First-principles data

Within ωB97M-V//ωB97X-D3(BJ), gaseous TiCpMe2⁻ (anion of: (cyclopentadienyl)dimethyltitanium) is found to have a ground-state 2S + 1 value of 3.

An isolated [100] wire in vacuum, 0.57 nm in diameter, of cubic Ag (Fm-3m) (6 atoms per repeat) was studied in PBEsol + non-self-consistent spin-orbit coupling on rescaled r²SCAN geometries, where its g(E_F), electronic density of states per atom at the Fermi level equals 0.251 states/(eV atom).

the reaction Mo(C6H6)2(g) + 3 (CH3)2NNH2(g) → Mo(s) + 3 CH3NCH2(g) + 9/2 C2H4(g) + 3 HCN(g) was studied in optB88-vdW//rev-vdW-DF2 (remark: this method missed its lab check, putting depositions too far uphill), where its electronic contribution to the reaction energy equals 4.57 eV, its Gibbs free energy change at 200 °C for gaseous reactants and products each at 1 bar equals -1.71 eV, its Gibbs free energy change at 300 °C for gaseous reactants and products each at 1 bar equals -2.87 eV and its Gibbs free energy change at 400 °C for gaseous reactants and products each at 1 bar equals -4.02 eV.

Within ωB97X-D3(BJ), gaseous AsClBr2 (name: dibromochloroarsine) is found to have a mode 1 harmonic frequency (6 modes sorted low to high) of 104 cm^-1, a mode 2 harmonic frequency (6 modes sorted low to high) of 130 cm^-1, a mode 3 harmonic frequency (6 modes sorted low to high) of 161 cm^-1, a mode 4 harmonic frequency (6 modes sorted low to high) of 312 cm^-1, a mode 5 harmonic frequency (6 modes sorted low to high) of 315 cm^-1 and a mode 6 harmonic frequency (6 modes sorted low to high) of 422 cm^-1.

A Zn atom (bonded to 5 O; 3.64 Å from the defect) at an O vacancy holding two H (charge 0; as two H on metals; the missing O was bonded to 3 In and 1 Zn; nearest metals In at 2.1 Å, In at 2.3 Å, Zn at 2.3 Å, In at 2.4 Å and Zn at 2.9 Å) in InGaZnO4 in the amorphous phase was studied in DFT (r2SCAN) (remark: such values missed their lab check; a learned potential made the glass; includes a lasting rearrangement of the glass), where its ⁶⁷Zn NQCC (C_Q) equals 29.4 MHz and its EFG asymmetry parameter η equals 0.82.

Within B3LYP-D4/C-PCM with 12 explicit outer waters, [HfF(OH)3(H2O)3] dissolved in water (capped octahedral, singlet) is found to have a mean Hf–F bond distance of 2.054 Å, an average Hf–OH bond length of 2.092 Å, a mean Hf–O(water) bond distance of 2.308 Å, a number of solute–outer water hydrogen bonds with the solute as donor of 9 and a number of H-bonds accepted by the solute from the outer waters of 7.

a pair of neutral Ca and La atoms in vacuum (lowest electronic state found, the interaction energy over the bare nuclei's repulsion) was studied in scalar-relativistic r²SCAN (remark: not checked against measurements; r2SCAN's free La atom has a configuration that isn't the lowest in CCSD(T)), where its V(r)/[Z₁Z₂e²/(4πε₀r)] at a separation of 1.6 Å equals 0.00183, its V(r)/[Z₁Z₂e²/(4πε₀r)] at a separation of 1.8 Å equals 0.000962, its V(r)/[Z₁Z₂e²/(4πε₀r)] at a separation of 2 Å equals 0.000462, its V(r)/[Z₁Z₂e²/(4πε₀r)] at a separation of 2.2 Å equals 0.000197, its V(r)/[Z₁Z₂e²/(4πε₀r)] at a separation of 2.4 Å equals 5.72e-05 and its V(r)/[Z₁Z₂e²/(4πε₀r)] at a separation of 2.6 Å equals -4.14e-05.

Within DFT (r2SCAN), interfacial P in the Mo(110)/Ta-TaN(0001) coincidence interface (Ta-terminated TaN, WC structure type) (one solute atom per 1.05 nm², matched at 15:14 surface cells, rotated by 0.4°, TaN strained by 1.4% and -0.7%) (remark: this method missed its lab check; an idealized interface, with no sites tried inside the TaN; the host has moments that may be an artifact) is found to have a Rice-Wang change in work of separation per solute atom, solute on the TaN fracture surface (negative if embrittling) of -2.12 eV and a shift in the work of separation per unit interface area due to segregation, for cleavage leaving the solute on TaN of -0.32 J/m^2.

Within RPBE, the H_i-Sb_Ge associate in Ge (at the measured lattice, charge 0, C3v symmetry) (remark: the cell may be too small) is found to have a H-Ge bond distance at the defect in the 64-site cell with one k-point of 1.616 Å.

the elementary step Al(CH3CH(CH2)CH3)Cl* → AlCl* + CH3CH(CH2)CH3* over γ-TiAl(110) with Al termination was studied in harmonic transition-state theory on rev-vdW-DF2 (remark: this method missed its lab check on barriers), where its log10(k_f/s⁻¹) at 200 °C equals 8.0, its log10(k_f/s⁻¹) at 300 °C equals 8.8, its log10(k_f/s⁻¹) at 400 °C equals 9.3 and its log10 of the reverse rate constant in s⁻¹ at 300 °C, per site at unit coverages equals 11.5.

Within PBEsol on rescaled r²SCAN geometries, a freestanding 1.82-nm-thick (110)-oriented thin film of cubic NiAl (Pm-3m) (9 atomic layers, with 8.6 O atoms/nm² adsorbed in an ordered layer on the top face, 300 K, current along [001]) (remark: not checked against measurements) is found to have a ballistic conductance per unit width G/W of 20.0 G₀/nm, an area-specific ballistic conductance G_bal/A of 0.849 ×10¹⁵ S/m², a ballistic conductance per area normalized to the bulk value of 0.853, an electrical conductivity normalized to the bulk value for the same constant relaxation time of 0.634 and a G_bal/G_bal,clean along the same crystal direction of 0.846.

Within hybrid DFT (HSE06), the P_Si-Ge_Si associate in α-quartz SiO2 (charge 0, spin 1/2, about C1 symmetry, nucleus: O with 1 P at 1.49 Å and 1 Ge at 2.12 Å, 2.12 Å from the atom with the most spin) (remark: this charge is never the stable one) is found to have a local p-channel spin population (PAW-sphere projection) of 0.100 electrons.